DFT results

a-In–Ga–Zn–O with cation ratio In:Ga:Zn = 1:1:2, Zn atom (bonded to 3 O; to 4 O without the defect; 1.76 Å from the defect) at an O vacancy (charge 0; the missing O was bonded to 1 In and 3 Zn; nearest metals In at 1.6 Å, Zn at 1.8 Å, Zn at 2.3 Å, Zn at 2.4 Å and Ga at 3.6 Å) / r²SCAN (remark: not checked against measurements; a learned potential made the glass; with the core hole its sign may differ) / initial-state Zn 1s binding-energy shift (relative to its element's mean in the defect-free film): 0.52 eV / initial-state Zn 1s binding-energy shift (relative to the same atom without the defect): 0.74 eV
InGaZnO4 in a low-density amorphous state at 4.75 g/cm³, Zn atom (bonded to 3 O and 1 H; to 4 O without the defect; 2.14 Å from the defect) at an O vacancy holding one H (charge +1; as H on metal; the missing O was bonded to 1 Ga and 3 Zn; nearest metals Ga at 1.7 Å, Zn at 2.0 Å, Zn at 2.3 Å, Zn at 2.6 Å and Ga at 3.8 Å) / r²SCAN (remark: not checked against measurements; a learned potential made the glass; without the cell's charged background, about 0.2 eV higher per unit of positive charge; with the core hole its sign may differ) / initial-state Zn 1s binding-energy shift (relative to its element's mean in the defect-free film): 0.69 eV / initial-state Zn 1s binding-energy shift (relative to the same atom without the defect): 1.04 eV
a-In–Ga–Zn–O with cation ratio In:Ga:Zn = 1:3:2, Zn atom (bonded to 4 O; to 5 O without the defect; 2.92 Å from the defect) at interstitial H (charge -1; as H on metal; nearest metals Ga at 1.6 Å, Ga at 2.4 Å, Zn at 2.4 Å, Ga at 2.8 Å and Zn at 2.9 Å) / r²SCAN (remark: not checked against measurements; a learned potential made the glass; usually not the lowest form at this charge; includes a lasting rearrangement of the glass; without the cell's charged background, about 0.2 eV higher per unit of positive charge; with the core hole its sign may differ) / initial-state Zn 1s binding-energy shift (relative to its element's mean in the defect-free film): 0.02 eV / initial-state Zn 1s binding-energy shift (relative to the same atom without the defect): 0.54 eV
amorphous In-Ga-Zn oxide (In:Ga:Zn = 2:1:1), Zn atom (bonded to 5 O; 2.59 Å from the defect) at interstitial H (charge +1; as a hydroxyl; nearest metals Zn at 2.4 Å, In at 2.6 Å, Zn at 2.6 Å, Ga at 2.7 Å and In at 2.8 Å) / r²SCAN (remark: not checked against measurements; a learned potential made the glass; includes a lasting rearrangement of the glass; without the cell's charged background, about 0.2 eV higher per unit of positive charge; with the core hole its sign may differ) / initial-state Zn 1s binding-energy shift (relative to its element's mean in the defect-free film): 0.17 eV / initial-state Zn 1s binding-energy shift (relative to the same atom without the defect): 0.17 eV
a-InZnO (In:Zn = 1:2), Zn atom (neighbours O at 1.92, 1.98 and 2.02 Å; H at 1.60 Å; nearest metal In at 2.85 Å; 1.6 Å from the defect) at interstitial H (charge -1; as H on metal; nearest metals Zn at 1.6 Å, In at 2.3 Å, In at 2.5 Å, Zn at 2.8 Å and In at 3.1 Å) / r²SCAN (remark: not checked against measurements; a learned potential made the glass; the structure isn't a minimum in HSE06; usually not the lowest form at this charge; includes a lasting rearrangement of the glass; without the cell's charged background, about 0.2 eV higher per unit of positive charge; with the core hole its sign may differ) / initial-state Zn 1s binding-energy shift (relative to its element's mean in the defect-free film): 0.71 eV / initial-state Zn 1s binding-energy shift (relative to the same atom without the defect): 0.52 eV
a-In–Ga–Zn–O with cation ratio In:Ga:Zn = 4:2:3, Zn atom (bonded to 4 O; 3.19 Å from the defect) at interstitial H (charge -1; as a hydroxyl; nearest metals Zn at 2.3 Å, Zn at 2.5 Å, Zn at 2.7 Å, In at 2.7 Å and In at 2.8 Å) / r²SCAN (remark: not checked against measurements; a learned potential made the glass; it may ionize in a larger cell; metals trap two of the electrons, and in HSE06 such forms are almost never as stable as charge +1; without the cell's charged background, about 0.2 eV higher per unit of positive charge; with the core hole its sign may differ) / initial-state Zn 1s binding-energy shift (relative to its element's mean in the defect-free film): -0.11 eV / initial-state Zn 1s binding-energy shift (relative to the same atom without the defect): 0.11 eV
amorphous In-Ga-Zn oxide (In:Ga:Zn = 1:2:1), Zn atom (bonded to 4 O; 3.80 Å from the defect) at an O vacancy holding two H (charge +2; as one H on metal and a hydroxyl; the missing O was bonded to 1 In, 2 Ga and 1 Zn; nearest metals Ga at 1.7 Å, Ga at 2.2 Å, In at 2.4 Å, Zn at 2.5 Å and Zn at 3.6 Å) / r²SCAN (remark: not checked against measurements; a learned potential made the glass; without the cell's charged background, about 0.2 eV higher per unit of positive charge; with the core hole its sign may differ) / initial-state Zn 1s binding-energy shift (relative to its element's mean in the defect-free film): -0.52 eV / initial-state Zn 1s binding-energy shift (relative to the same atom without the defect): -0.19 eV
amorphous Ga-Zn oxide (Ga:Zn = 1:5), Zn atom (bonded to 3 O; to 4 O without the defect; 2.41 Å from the defect) at an O vacancy holding two H (charge +2; as one H on metal and a hydroxyl; the missing O was bonded to 2 Ga and 1 Zn; nearest metals Ga at 1.4 Å, Zn at 1.9 Å, Ga at 2.3 Å, Zn at 3.6 Å and Zn at 3.6 Å) / r²SCAN (remark: not checked against measurements; a learned potential made the glass; includes a lasting rearrangement of the glass; without the cell's charged background, about 0.2 eV higher per unit of positive charge; with the core hole its sign may differ) / initial-state Zn 1s binding-energy shift (relative to its element's mean in the defect-free film): 0.51 eV / initial-state Zn 1s binding-energy shift (relative to the same atom without the defect): 0.50 eV
a-GaZnO (Ga:Zn = 1:1), Zn atom (bonded to 4 O; 3.47 Å from the defect) at an O vacancy holding one H (charge -1; as H on metal; the missing O was bonded to 2 Ga and 2 Zn; nearest metals Zn at 1.9 Å, Ga at 2.1 Å, Ga at 2.1 Å, Zn at 2.2 Å and Zn at 3.2 Å) / r²SCAN (remark: not checked against measurements; a learned potential made the glass; metals trap two of the electrons, and in HSE06 such forms are almost never as stable as charge +1; without the cell's charged background, about 0.2 eV higher per unit of positive charge; with the core hole its sign may differ) / initial-state Zn 1s binding-energy shift (relative to its element's mean in the defect-free film): -0.88 eV / initial-state Zn 1s binding-energy shift (relative to the same atom without the defect): -0.14 eV
a-InZnO (In:Zn = 1:5), Zn atom (bonded to 4 O; 3.02 Å from the defect) at interstitial H (charge -1; as H on metal; nearest metals Zn at 1.6 Å, Zn at 1.9 Å, Zn at 2.4 Å, Zn at 2.4 Å and Zn at 2.9 Å) / r²SCAN (remark: not checked against measurements; a learned potential made the glass; usually not the lowest form at this charge; without the cell's charged background, about 0.2 eV higher per unit of positive charge; with the core hole its sign may differ) / initial-state Zn 1s binding-energy shift (relative to its element's mean in the defect-free film): -0.26 eV / initial-state Zn 1s binding-energy shift (relative to the same atom without the defect): -0.01 eV
amorphous In-Zn oxide (In:Zn = 1:1), Zn atom (bonded to 4 O; 2.60 Å from the defect) at interstitial H (charge -1; as a hydroxyl; nearest metals In at 2.6 Å, Zn at 2.6 Å, In at 2.6 Å, Zn at 2.7 Å and In at 2.9 Å) / r²SCAN (remark: not checked against measurements; a learned potential made the glass; it may ionize in a larger cell; metals trap two of the electrons, and in HSE06 such forms are almost never as stable as charge +1; without the cell's charged background, about 0.2 eV higher per unit of positive charge; with the core hole its sign may differ) / initial-state Zn 1s binding-energy shift (relative to its element's mean in the defect-free film): 0.22 eV / initial-state Zn 1s binding-energy shift (relative to the same atom without the defect): -0.01 eV
amorphous In-Ga-Zn oxide (In:Ga:Zn = 5:1:3), Zn atom (bonded to 4 O; 3.27 Å from the defect) at interstitial H (charge -1; as H on metal; nearest metals Zn at 1.6 Å, Zn at 1.7 Å, Zn at 2.9 Å, In at 2.9 Å and Ga at 3.0 Å) / r²SCAN (remark: not checked against measurements; a learned potential made the glass; usually not the lowest form at this charge; without the cell's charged background, about 0.2 eV higher per unit of positive charge; with the core hole its sign may differ) / initial-state Zn 1s binding-energy shift (relative to its element's mean in the defect-free film): -0.30 eV / initial-state Zn 1s binding-energy shift (relative to the same atom without the defect): -0.26 eV
a-InZnO (In:Zn = 1:3), Zn atom (bonded to 4 O; 3.45 Å from the defect) at an O vacancy (charge 0; the missing O was bonded to 2 In and 2 Zn; nearest metals In at 1.7 Å, Zn at 2.3 Å, In at 2.5 Å, Zn at 2.6 Å and Zn at 3.1 Å) / r²SCAN (remark: not checked against measurements; a learned potential made the glass; it may ionize in a larger cell; includes a lasting rearrangement of the glass; with the core hole its sign may differ) / initial-state Zn 1s binding-energy shift (relative to its element's mean in the defect-free film): 0.06 eV / initial-state Zn 1s binding-energy shift (relative to the same atom without the defect): -0.04 eV
a-In–Ga–Zn–O with cation ratio In:Ga:Zn = 5:1:6, Zn atom (bonded to 4 O; 3.19 Å from the defect) at interstitial H (charge -1; as a hydroxyl; nearest metals Zn at 2.5 Å, In at 2.6 Å, In at 2.6 Å, Ga at 2.7 Å and Zn at 2.9 Å) / r²SCAN (remark: not checked against measurements; a learned potential made the glass; it may ionize in a larger cell; metals trap two of the electrons, and in HSE06 such forms are almost never as stable as charge +1; without the cell's charged background, about 0.2 eV higher per unit of positive charge; with the core hole its sign may differ) / initial-state Zn 1s binding-energy shift (relative to its element's mean in the defect-free film): 0.47 eV / initial-state Zn 1s binding-energy shift (relative to the same atom without the defect): 0.23 eV
a-InZnO (In:Zn = 2:1), Zn atom (bonded to 4 O; 3.45 Å from the defect) at an O vacancy (charge +2; the missing O was bonded to 3 In; nearest metals In at 2.2 Å, In at 2.4 Å, In at 2.6 Å, In at 3.2 Å and Zn at 3.3 Å) / r²SCAN (remark: not checked against measurements; a learned potential made the glass; without the cell's charged background, about 0.2 eV higher per unit of positive charge; with the core hole its sign may differ) / initial-state Zn 1s binding-energy shift (relative to its element's mean in the defect-free film): -0.04 eV / initial-state Zn 1s binding-energy shift (relative to the same atom without the defect): 0.10 eV
a-In–Ga–Zn–O with cation ratio In:Ga:Zn = 1:3:6, Zn atom (bonded to 4 O; 2.40 Å from the defect) at interstitial H (charge -1; as a hydroxyl; nearest metals Zn at 2.4 Å, Zn at 2.4 Å, In at 2.6 Å, Zn at 2.7 Å and Zn at 2.7 Å) / r²SCAN (remark: not checked against measurements; a learned potential made the glass; metals trap two of the electrons, and in HSE06 such forms are almost never as stable as charge +1; without the cell's charged background, about 0.2 eV higher per unit of positive charge; with the core hole its sign may differ) / initial-state Zn 1s binding-energy shift (relative to its element's mean in the defect-free film): 0.04 eV / initial-state Zn 1s binding-energy shift (relative to the same atom without the defect): 0.06 eV
a-In–Ga–Zn–O with cation ratio In:Ga:Zn = 2:1:2, Zn atom (neighbours O at 1.97, 1.97, 1.98 and 2.16 Å; nearest metal Ga at 2.69 Å; 2.2 Å from the defect) at an O vacancy (charge +2; the missing O was bonded to 1 Ga and 3 Zn; nearest metals Ga at 1.8 Å, Zn at 2.0 Å, Zn at 2.2 Å, Zn at 2.7 Å and In at 3.6 Å) / r²SCAN (remark: not checked against measurements; a learned potential made the glass; without the cell's charged background, about 0.2 eV higher per unit of positive charge; with the core hole its sign may differ) / initial-state Zn 1s binding-energy shift (relative to its element's mean in the defect-free film): 0.58 eV / initial-state Zn 1s binding-energy shift (relative to the same atom without the defect): 0.57 eV
amorphous In-Ga-Zn oxide (In:Ga:Zn = 1:1:4), Zn atom (bonded to 5 O; to 4 O without the defect; 3.49 Å from the defect) at an O vacancy holding two H (charge 0; as two H on metals; the missing O was bonded to 4 Zn; nearest metals Zn at 1.9 Å, Zn at 2.0 Å, Zn at 2.1 Å, Zn at 2.1 Å and Zn at 3.7 Å) / r²SCAN (remark: not checked against measurements; a learned potential made the glass; includes a lasting rearrangement of the glass; with the core hole its sign may differ) / initial-state Zn 1s binding-energy shift (relative to its element's mean in the defect-free film): -0.06 eV / initial-state Zn 1s binding-energy shift (relative to the same atom without the defect): -0.37 eV
amorphous Ga-Zn oxide (Ga:Zn = 2:1), Zn atom (neighbours O at 1.99, 2.02, 2.03, 2.16 and 2.16 Å; nearest metal Ga at 3.02 Å), defect-free, quenched sample 1 / r²SCAN (remark: not checked against measurements; a learned potential made the glass) / initial-state Zn 1s binding-energy shift (relative to its element's mean in the defect-free film): -0.08 eV